| Crystal | System | Method | Remark | Quadrupole coupling C_Q of ¹⁷O [MHz] | Field-gradient asymmetry η |
|---|---|---|---|---|---|
| amorphous InGaZnO4 of low density (5.53 g/cm³) | O atom (bonded to 2 Ga and 2 Zn at 1.87 to 2.20 Å), defect-free, quenched sample 2 | r²SCAN | such values missed their lab check; a learned potential made the glass; the sign means little, as η is near 1 | 2.84 | 0.97 |